Crystal, Symmetry, Theory, Result
orthorhombic YGe2, "Cmmm, No. 65", DFT (r2SCAN), plasma energy ħω_p 3.6 eV; rms Fermi velocity 0.63 ×10⁶ m/s; electron–phonon coupling-weighted log-average phonon energy ħω_log 9.9 meV; root-mean-square phonon energy ħω_2 weighted by electron–phonon coupling 13 meV; EPC constant λ × second moment of the phonon energy ⟨ω²⟩ 110 meV²; phonon energy ħω where cumulative λ(ω) reaches λ/2 10 meV
orthorhombic Ba2IrO3, "Immm, No. 71", PBEsol + spin-orbit coupling, plasma energy ħω_p 2.9 eV; rms Fermi velocity 0.42 ×10⁶ m/s; electron–phonon coupling-weighted log-average phonon energy ħω_log 22 meV; root-mean-square phonon energy ħω_2 weighted by electron–phonon coupling 38 meV; EPC constant λ × second moment of the phonon energy ⟨ω²⟩ 150 meV²; phonon energy ħω where cumulative λ(ω) reaches λ/2 17 meV
Sr7Bi3O2, I4/mmm, PBEsol + spin-orbit coupling, "ħω_p,a 2.2 eV; plasma frequency ωp along c 1.4 eV"
tetragonal Pd5Au2In, "I4/mmm, No. 139", DFT (r2SCAN), plasma energy ħω_p 4.3 eV; rms Fermi velocity 0.51 ×10⁶ m/s; electronic density of states N(EF) for both spin directions 0.43 per eV per atom; electron-phonon coupling strength 0.16; electron–phonon transport coupling constant λtr 0.14; phonon energy at which the cumulative transport electron-phonon coupling reaches half its total 12 meV